DFT results

rev-vdW-DF2 with HSE06 band edges gives Zn_Al in yttrium aluminum garnet (Y₃Al₅O₁₂) (at the 24d position, 4 × O at ⟨d⟩ = 1.77 Å, all Δμ = 0 relative to the elements) (remark: not checked against measurements) an E_form (E_F at midgap) of 4.57 eV and an equilibrium charge state for a mid-gap Fermi level of -1 e. rev-vdW-DF2 with HSE06 band edges predicts that Hf_Al in Al7 B1 N8 (Cm, #8) (at the 4b lattice site of an ordered alloy, with 4 nitrogen neighbours averaging 1.90 Å from the site, atoms exchanged with the pure elemental phases) (remark: a lower state may be missing; not checked against measurements) has an E_form (E_F at midgap) of 0.71 eV and an equilibrium charge state for a mid-gap Fermi level of 1 e. HSE gives Bᵢ in rhombohedral bismuth(III) telluride (R3̄m, #166) (μ_i = μ_i(pure element) for every species) (remark: a lower state may be missing; not checked against measurements) an E_form (E_F at midgap) of 2.20 eV, an equilibrium charge state for a mid-gap Fermi level of 3 e, a formation energy at the VBM for charge state +3 of 0.95 eV and a formation energy at the VBM for charge state +1 of 1.87 eV. r2SCAN with HSE06 band edges gives Pdᵢ in diamond cubic silicon (μ_i = μ_i(pure element) for every species) (remark: a lower state may be missing; not checked against measurements) an E_form (E_F at midgap) of 0.76 eV and an equilibrium charge state for a mid-gap Fermi level of 0.00 e. rev-vdW-DF2 with HSE06 band edges gives Sb_Sr in Aurivillius-phase SBT (Cmc2₁, #36) (μ_i = μ_i(pure element) for every species) (remark: not checked against measurements) an E_form (E_F at midgap) of 4.54 eV and an equilibrium charge state for a mid-gap Fermi level of 1 e. r2SCAN+rVV10 with HSE06 band edges predicts that Alᵢ in hexagonal cadmium(II) sulfide (μ_i = μ_i(pure element) for every species) (remark: a lower state may be missing; the guest may have taken a host atom's site; an unsure finite-size correction; not checked against measurements) has an E_form (E_F at midgap) of 0.07 eV and an equilibrium charge state for a mid-gap Fermi level of 3 e. rev-vdW-DF2 with HSE06 band edges gives Ni on Zr's site in ZrO2 (Pca21) (with the pure elements as reservoirs) (remark: not checked against measurements) an E_form (E_F at midgap) of 8.57 eV and an equilibrium charge state for a mid-gap Fermi level of -2 e. r2SCAN+rVV10 with HSE06 band edges gives Al on Sb's site in rhombohedral Sb2Te3 (R-3m) (with the pure elements as reservoirs) (remark: an unsure finite-size correction; not checked against measurements) an E_form (E_F at midgap) of -0.64 eV and an equilibrium charge state for a mid-gap Fermi level of 0.00 e. rev-vdW-DF2 with HSE06 band edges predicts that Bᵢ in alpha-calcium fluoride (μ_i = μ_i(pure element) for every species) (remark: a lower state may be missing; an unsure finite-size correction; not checked against measurements) has an E_form (E_F at midgap) of 3.55 eV and an equilibrium charge state for a mid-gap Fermi level of 3 e. r2SCAN with HSE06 band edges gives Agᵢ in β-gallia (C2/m, #12) (μ_i = μ_i(pure element) for every species) (remark: a lower state may be missing; not checked against measurements) an E_form (E_F at midgap) of 3.55 eV and an equilibrium charge state for a mid-gap Fermi level of 1 e. r2SCAN with HSE06 band edges predicts that Ru_Al in B3 aluminium phosphide (μ_i = μ_i(pure element) for every species) (remark: not checked against measurements) has an E_form (E_F at midgap) of 2.58 eV and an equilibrium charge state for a mid-gap Fermi level of 1 e. HSE gives Se_O in ferroelectric orthorhombic hafnium dioxide (4a site coordinated by 3 Hf and 1 O, average neighbour distance 2.21 Å, with elemental reservoirs) (remark: not checked against measurements) an E_form (E_F at midgap) of 6.77 eV, an equilibrium charge state for a mid-gap Fermi level of 0.00 e, a formation energy at the VBM for charge state +4 of -0.12 eV, a formation energy at the VBM for charge state +2 of 2.63 eV and a formation energy at the VBM for charge state 0 of 6.77 eV. HSE gives In_Si in sinoite (disilicon dinitride oxide) (μ_i = μ_i(pure element) for every species) (remark: a lower state may be missing; not checked against measurements) an E_form (E_F at midgap) of 4.52 eV, an equilibrium charge state for a mid-gap Fermi level of -1 e, a formation energy at the VBM for charge state +1 of 6.81 eV, a formation energy at the VBM for charge state 0 of 7.00 eV, a formation energy at the VBM for charge state -1 of 7.82 eV and a formation energy at the VBM for charge state -3 of 19.29 eV. HSE gives interstitial P in gamma-InSe (R3m) (with the pure elements as reservoirs) (remark: a lower state may be missing; not checked against measurements) an E_form (E_F at midgap) of 2.17 eV, an equilibrium charge state for a mid-gap Fermi level of 0.00 e, a formation energy at the VBM for charge state +1 of 1.74 eV, a formation energy at the VBM for charge state 0 of 2.17 eV and a formation energy at the VBM for charge state -1 of 2.87 eV. rev-vdW-DF2 with HSE06 band edges gives Coᵢ in zinc-blende GeSi (F4̄3m, #216) (μ_i = μ_i(pure element) for every species) (remark: a lower state may be missing; not checked against measurements) an E_form (E_F at midgap) of 1.79 eV and an equilibrium charge state for a mid-gap Fermi level of 0.00 e. rev-vdW-DF2 with HSE06 band edges gives Wᵢ in cubic strontium titanium oxide (μ_i = μ_i(pure element) for every species) (remark: a lower state may be missing; an unsure finite-size correction; not checked against measurements) an E_form (E_F at midgap) of 1.09 eV and an equilibrium charge state for a mid-gap Fermi level of 6 e. HSE predicts that Cᵢ in B-tantalum(V) oxide (C2/c, #15) (μ_i = μ_i(pure element) for every species) (remark: a lower state may be missing; not checked against measurements) has an E_form (E_F at midgap) of 0.20 eV, an equilibrium charge state for a mid-gap Fermi level of 4 e, a formation energy at the VBM for charge state +4 of -9.32 eV, a formation energy at the VBM for charge state 0 of 4.95 eV and a formation energy at the VBM for charge state -2 of 12.88 eV. HSE gives Sn_Ga in ZnInGaO₄ (indium gallium zinc oxide) (R3m, #160) (μ_i = μ_i(pure element) for every species) (remark: not checked against measurements) an E_form (E_F at midgap) of 0.60 eV, an equilibrium charge state for a mid-gap Fermi level of 1 e and a formation energy at the VBM for charge state +1 of -0.92 eV. r2SCAN+rVV10 with HSE06 band edges gives C_W in 2H-tungsten diselenide (P6₃/mmc, #194) (μ_i = μ_i(pure element) for every species) (remark: not checked against measurements) an E_form (E_F at midgap) of 7.08 eV and an equilibrium charge state for a mid-gap Fermi level of -1 e. HSE gives Ga_Ta in ferroelectric lithium tantalate (μ_i = μ_i(pure element) for every species) (remark: a hybrid suits this metal reservoir poorly; not checked against measurements) an E_form (E_F at midgap) of 5.86 eV, an equilibrium charge state for a mid-gap Fermi level of -2 e, a formation energy at the VBM for charge state +3 of 3.82 eV and a formation energy at the VBM for charge state -2 of 11.34 eV. r2SCAN with HSE06 band edges predicts that Ruᵢ in zircon-type hafnium orthosilicate (μ_i = μ_i(pure element) for every species) (remark: a lower state may be missing; not checked against measurements) has an E_form (E_F at midgap) of 5.99 eV and an equilibrium charge state for a mid-gap Fermi level of 2 e. r2SCAN with HSE06 band edges gives a vanadium-on-Sn substitution in tetragonal rutile stannic oxide (μ_i = μ_i(pure element) for every species) (remark: not checked against measurements) an E_form (E_F at midgap) of -2.17 eV and an equilibrium charge state for a mid-gap Fermi level of 1 e. HSE gives Ga_C in 4H-silicon carbide (P6₃mc, #186) (at the 2b position with 4 silicon neighbors averaging 1.88 Å away, atoms exchanged with the elements in their pure form) (remark: not checked against measurements) an E_form (E_F at midgap) of 6.70 eV, an equilibrium charge state for a mid-gap Fermi level of 0.00 e, a formation energy at the VBM for charge state +2 of 4.92 eV, a formation energy at the VBM for charge state +1 of 5.51 eV, a formation energy at the VBM for charge state 0 of 6.70 eV and a formation energy at the VBM for charge state -1 of 8.35 eV. rev-vdW-DF2 with HSE06 band edges gives Bi on P's site in zinc-blende InP (F-43m) (with the pure elements as reservoirs) (remark: not checked against measurements) an E_form (E_F at midgap) of 1.28 eV and an equilibrium charge state for a mid-gap Fermi level of 0.00 e.